DFT results

Q: What does SCAN give for Ag3AsO4 (P-43n)?
A: The density of states within about 0.4 eV of the Fermi energy is 0.266 states/eV per atom.

Task: estimate the DFT-PBEsol result for Au3Sn6BiSb2 (C2/m).
Answer: density of states within about 0.4 eV of the Fermi energy 0.469 states/eV per atom

Q: What does r²SCAN+SOC give for orthorhombic Ga3AlSbP2N (Pmm2, No. 25)?
A: The density of states within about 0.4 eV of the Fermi energy is 0.070 states/eV per atom and the alloy formation enthalpy from the Pmm2 parent compounds Ga3AlSb3N and Ga3AlP3N is 13.23 meV/atom.

Task: estimate the DFT-PBEsol result for tetragonal CdPbSe2 (P4/mmm, No. 123).
Answer: density of states within about 0.4 eV of the Fermi energy 0.190 states/eV per atom, maximum zone-centre phonon frequency ω_max of the modelled cell 130.7 cm^-1 and alloy formation enthalpy from the Fm-3m parent compounds PbSe and CdSe 50.40 meV/atom

Task: estimate the hybrid DFT (HSE06) result for orthorhombic ZrTiNbAu (Cmm2, No. 35).
Answer: density of states within about 0.4 eV of the Fermi energy 0.806 states/eV per atom

Q: What does AM05 give for Mg6Ga3SiGe2 (C2)?
A: The density of states within about 0.4 eV of the Fermi energy is 0.235 states/eV per atom.

Task: estimate the DFT-PBEsol result for trigonal Ni8LiCu3 (P-3m1, No. 164).
Answer: density of states within about 0.4 eV of the Fermi energy 1.257 states/eV per atom, spin polarisation near the Fermi level -42.87 %, G_Hill 84.07 GPa, aggregate Young's modulus Y (VRH) 219.2 GPa, elastic stiffness coefficient c11 341.3 GPa and elastic stiffness coefficient c12 128.8 GPa

Task: estimate the rVV10 result for trigonal Ti2Mo2S5Te3 (P3m1, No. 156) (uniaxial [1-100] strain of +0.75%).
Answer: density of states within about 0.4 eV of the Fermi energy 0.508 states/eV per atom, elastic strain energy 0.255 meV/atom and σ (uniaxial, tension positive) 0.526 GPa

Task: estimate the HSE03 result for cubic CdHg3Se4 (Pm-3m, No. 221).
Answer: density of states within about 0.4 eV of the Fermi energy 0.339 states/eV per atom and maximum zone-centre phonon frequency ω_max of the modelled cell 153.2 cm^-1

Task: estimate the DFT-PBEsol result for cubic Sc4Si3 (I-43d, No. 220).
Answer: density of states within about 0.4 eV of the Fermi energy 0.519 states/eV per atom, G_Hill 56.51 GPa, aggregate Young's modulus Y (VRH) 140.6 GPa, elastic stiffness coefficient c11 197.0 GPa, elastic stiffness coefficient c12 38.87 GPa and elastic stiffness coefficient c44 45.00 GPa

Task: estimate the vdW-DF-cx result for CaMgPb (Pnma).
Answer: density of states within about 0.4 eV of the Fermi energy 0.202 states/eV per atom

Task: estimate the TM result for monoclinic K3MgCoBiO6 (C2, No. 5).
Answer: density of states within about 0.4 eV of the Fermi energy 0.322 states/eV per atom, spin polarisation near the Fermi level -96.22 % and max. atomic spin moment ms 2.624 μ_B

Task: estimate the DFT (r2SCAN) result for monoclinic BaHfP2 (C2/m, No. 12).
Answer: density of states within about 0.4 eV of the Fermi energy 0.150 states/eV per atom

Q: What does DFT (LDA) give for SrCaIr2Fe2Ge4 (C222)?
A: The density of states within about 0.4 eV of the Fermi energy is 0.794 states/eV per atom, the spin polarisation near the Fermi level is -45.09 % and the max. atomic spin moment ms is 1.092 μ_B.

Task: estimate the vdW-DF-cx result for Hf3Zr3Rh4Cu2 (I4/mmm).
Answer: density of states within about 0.4 eV of the Fermi energy 0.822 states/eV per atom

Task: estimate the r²SCAN+SOC result for orthorhombic Mg2ZrIn5 (C222, No. 21).
Answer: density of states within about 0.4 eV of the Fermi energy 0.444 states/eV per atom

Task: estimate the HSE03 result for cubic In4Ni4BiSb3 (P-43m, No. 215).
Answer: density of states within about 0.4 eV of the Fermi energy 0.360 states/eV per atom

Task: estimate the rev-vdW-DF2 result for MgLaZn2In (F222).
Answer: density of states within about 0.4 eV of the Fermi energy 0.603 states/eV per atom

Task: estimate the r²SCAN+D3(BJ)-ATM+SOC result for hexagonal Ti6NbAlC4 (P-6m2, No. 187).
Answer: density of states within about 0.4 eV of the Fermi energy 0.446 states/eV per atom

Q: What does DFT (LDA) give for monoclinic PdPtZn10 (C2/m, No. 12)?
A: The density of states within about 0.4 eV of the Fermi energy is 0.239 states/eV per atom.

Task: estimate the DFT (LDA) result for monoclinic Ti7MnGe4 (C2/m, No. 12).
Answer: density of states within about 0.4 eV of the Fermi energy 0.726 states/eV per atom

Q: What does rev-vdW-DF2 give for tetragonal ZnCd3Zr4Bi4 (I4mm, No. 107)?
A: The density of states within about 0.4 eV of the Fermi energy is 0.506 states/eV per atom.

Task: estimate the hybrid DFT (HSE06) result for orthorhombic Ti6Mn3TlSn2 (Cmmm, No. 65).
Answer: density of states within about 0.4 eV of the Fermi energy 0.499 states/eV per atom

Q: What does optB88-vdW give for orthorhombic Cu2VTe2S2 (Cmm2, No. 35)?
A: The density of states within about 0.4 eV of the Fermi energy is 0.494 states/eV per atom.

Task: estimate the r²SCAN+SOC result for trigonal Sr2Au (P-3m1, No. 164).
Answer: density of states within about 0.4 eV of the Fermi energy 0.717 states/eV per atom

Task: estimate the vdW-DF3-opt2 result for orthorhombic AuAgSn (Imm2, No. 44).
Answer: density of states within about 0.4 eV of the Fermi energy 0.364 states/eV per atom

Q: What does BLYP give for monoclinic Sr2AgAuPSb (Cm, No. 8) (remark: doubtful)?
A: The density of states within about 0.4 eV of the Fermi energy is 0.160 states/eV per atom.

Task: estimate the DFT (r2SCAN) result for orthorhombic VAu2 (Cmcm, No. 63).
Answer: density of states within about 0.4 eV of the Fermi energy 0.543 states/eV per atom and max. atomic spin moment ms 2.298 μ_B

Task: estimate the vdW-DF-cx result for Sc4PAsSb2 (P2/m).
Answer: density of states within about 0.4 eV of the Fermi energy 0.246 states/eV per atom

Q: What does LAK give for CuAl2-type Zr2Ni?
A: The density of states within about 0.4 eV of the Fermi energy is 1.023 states/eV per atom.

Task: estimate the DFT (LDA) result for tetragonal NiPdIn2 (P4/mmm, No. 123).
Answer: density of states within about 0.4 eV of the Fermi energy 0.401 states/eV per atom and alloy formation enthalpy from the Pm-3m parent compounds PdIn and NiIn 30.36 meV/atom

Task: estimate the DFT (r2SCAN) result for orthorhombic Nb5Mo (Cmmm, No. 65).
Answer: density of states within about 0.4 eV of the Fermi energy 1.148 states/eV per atom